First-principles data

Calculations on pyrochlore Os2KO6 with r²SCAN yield an absorption of a small sphere in water (400 to 700 nm) of 30 μm²/μm³ and an absorption of a small sphere in water (700 to 1350 nm) of 9.0 μm²/μm³.

Calculations on Sn6RhLa2 (space group No. 38) with r²SCAN yield an absorption of a small sphere in water (400 to 700 nm) of 15 μm²/μm³ and an absorption of a small sphere in water (700 to 1350 nm) of 5.8 μm²/μm³.

Calculations on Cu2Pt3 (space group No. 166) with r²SCAN yield an absorption of a small sphere in water (400 to 700 nm) of 16 μm²/μm³ and an absorption of a small sphere in water (700 to 1350 nm) of 2.9 μm²/μm³.

Calculations on Ga4CuPtY2 (space group No. 38) with r²SCAN yield an absorption of a small sphere in water (400 to 700 nm) of 14 μm²/μm³ and an absorption of a small sphere in water (700 to 1350 nm) of 4.3 μm²/μm³.

Calculations on Ga6AgSc (space group No. 65) with r²SCAN yield an absorption of a small sphere in water (400 to 700 nm) of 8.6 μm²/μm³ and an absorption of a small sphere in water (700 to 1350 nm) of 2.1 μm²/μm³.

Calculations on RuScP (space group No. 189) with r²SCAN yield an absorption of a small sphere in water (400 to 700 nm) of 11 μm²/μm³ and an absorption of a small sphere in water (700 to 1350 nm) of 5.7 μm²/μm³.

With r²SCAN, we obtain for Rh2ZrAl (space group I4/mmm) an absorption of a small sphere in water (400 to 700 nm) of 13 μm²/μm³ and an absorption of a small sphere in water (700 to 1350 nm) of 4.6 μm²/μm³.

With r²SCAN, we obtain for Ga3Dy (space group No. 221) an absorption of a small sphere in water (400 to 700 nm) of 9.4 μm²/μm³ and an absorption of a small sphere in water (700 to 1350 nm) of 3.8 μm²/μm³.

Calculations on Zr2N (space group No. 141) with r²SCAN yield an absorption of a small sphere in water (400 to 700 nm) of 17 μm²/μm³ and an absorption of a small sphere in water (700 to 1350 nm) of 4.9 μm²/μm³.

Calculations on BiIn5Mg4 (space group No. 47) with r²SCAN yield an absorption of a small sphere in water (400 to 700 nm) of 5.3 μm²/μm³ and an absorption of a small sphere in water (700 to 1350 nm) of 1.6 μm²/μm³.

Calculations on Hf4SnSi (space group P4/mcc) with r²SCAN yield an absorption of a small sphere in water (400 to 700 nm) of 15 μm²/μm³ and an absorption of a small sphere in water (700 to 1350 nm) of 5.6 μm²/μm³.

Calculations on TiYAsO (space group No. 129) with r²SCAN yield an absorption of a small sphere in water (400 to 700 nm) of 9.2 μm²/μm³ and an absorption of a small sphere in water (700 to 1350 nm) of 11 μm²/μm³.

Calculations on YPt3Cu2 (space group P6/mmm) with r²SCAN yield an absorption of a small sphere in water (400 to 700 nm) of 15 μm²/μm³ and an absorption of a small sphere in water (700 to 1350 nm) of 4.4 μm²/μm³.

Calculations on FeMn3Ta4 (space group No. 47) with r²SCAN yield an absorption of a small sphere in water (400 to 700 nm) of 7.3 μm²/μm³ and an absorption of a small sphere in water (700 to 1350 nm) of 2.8 μm²/μm³.

With r²SCAN+rVV10, we obtain for BiU (space group No. 221) an absorption of a small sphere in water (400 to 700 nm) of 13 μm²/μm³ and an absorption of a small sphere in water (700 to 1350 nm) of 4.7 μm²/μm³.

Calculations on Sn2In2Ba3 (space group No. 71) with r²SCAN yield an absorption of a small sphere in water (400 to 700 nm) of 14 μm²/μm³ and an absorption of a small sphere in water (700 to 1350 nm) of 4.4 μm²/μm³.

Calculations on Al6Zr5Sc (space group No. 71) with r²SCAN yield an absorption of a small sphere in water (400 to 700 nm) of 15 μm²/μm³ and an absorption of a small sphere in water (700 to 1350 nm) of 6.8 μm²/μm³.

Calculations on ScFeSi (space group I4/mmm) with r²SCAN yield an absorption of a small sphere in water (400 to 700 nm) of 18 μm²/μm³ and an absorption of a small sphere in water (700 to 1350 nm) of 6.0 μm²/μm³.

With r²SCAN, we obtain for Fe5Mn2Cr (space group No. 139) an absorption of a small sphere in water (400 to 700 nm) of 14 μm²/μm³ and an absorption of a small sphere in water (700 to 1350 nm) of 4.6 μm²/μm³.

Calculations on Ga4PdNi3La2 (space group No. 115) with r²SCAN yield an absorption of a small sphere in water (400 to 700 nm) of 21 μm²/μm³ and an absorption of a small sphere in water (700 to 1350 nm) of 5.8 μm²/μm³.

With r²SCAN, we obtain for CuNi2B (space group No. 12) an absorption of a small sphere in water (400 to 700 nm) of 22 μm²/μm³ and an absorption of a small sphere in water (700 to 1350 nm) of 4.5 μm²/μm³.

Calculations on Pt2ScLa (space group No. 38) with r²SCAN yield an absorption of a small sphere in water (400 to 700 nm) of 15 μm²/μm³ and an absorption of a small sphere in water (700 to 1350 nm) of 8.3 μm²/μm³.

With r²SCAN, we obtain for BaIn8 (space group I4/mmm) an absorption of a small sphere in water (400 to 700 nm) of 7.2 μm²/μm³ and an absorption of a small sphere in water (700 to 1350 nm) of 2.0 μm²/μm³.

Calculations on FeCeLi2H8 (space group No. 10) with r²SCAN yield an absorption of a small sphere in water (400 to 700 nm) of 4.0 μm²/μm³ and an absorption of a small sphere in water (700 to 1350 nm) of 1.0 μm²/μm³.

Calculations on GaCuNiMn (space group No. 216) with r²SCAN yield an absorption of a small sphere in water (400 to 700 nm) of 19 μm²/μm³ and an absorption of a small sphere in water (700 to 1350 nm) of 8.0 μm²/μm³.

With r²SCAN, we obtain for BeRu2V (space group No. 123) an absorption of a small sphere in water (400 to 700 nm) of 6.6 μm²/μm³ and an absorption of a small sphere in water (700 to 1350 nm) of 3.5 μm²/μm³.

Calculations on Zn2Pt2LaBa (space group No. 164) with r²SCAN yield an absorption of a small sphere in water (400 to 700 nm) of 24 μm²/μm³ and an absorption of a small sphere in water (700 to 1350 nm) of 5.5 μm²/μm³.

With r²SCAN, we obtain for Ga2Ru2LaC (space group No. 123) an absorption of a small sphere in water (400 to 700 nm) of 18 μm²/μm³ and an absorption of a small sphere in water (700 to 1350 nm) of 5.9 μm²/μm³.

Calculations on InTiHfC (space group No. 186) with r²SCAN yield an absorption of a small sphere in water (400 to 700 nm) of 15 μm²/μm³ and an absorption of a small sphere in water (700 to 1350 nm) of 5.1 μm²/μm³.

Calculations on Ni6BaAs2 (space group No. 123) with r²SCAN yield an absorption of a small sphere in water (400 to 700 nm) of 26 μm²/μm³ and an absorption of a small sphere in water (700 to 1350 nm) of 5.7 μm²/μm³.

With r²SCAN, we obtain for ZnBa4 (space group No. 221) an absorption of a small sphere in water (400 to 700 nm) of 59 μm²/μm³ and an absorption of a small sphere in water (700 to 1350 nm) of 9.9 μm²/μm³.

With r²SCAN, we obtain for Ni5Ta2 (space group No. 72) an absorption of a small sphere in water (400 to 700 nm) of 10 μm²/μm³ and an absorption of a small sphere in water (700 to 1350 nm) of 3.5 μm²/μm³.